Computed values

Crystal	Space group	Case	Theory	Result
cubic TaRh<sub>7</sub>	Fm-3m	O<sub>i</sub><sup>×</sup>, 32-atom cell	MS-PBEl	electronic density of states near the Fermi level (within about 0.4 eV) 0.916 states/eV per atom
C15 ScNi<sub>2</sub>	-	Nb<sub>Sc</sub>, 1 in 8	DFT-r2SCAN	substitution energy E<sub>sub</sub> 1.24 eV